HfIn<sub>2</sub>Br<sub>6</sub> in #12 by DFT (r2SCAN) → avg. NN distance at the In site (5 neighbors) 3.371 Å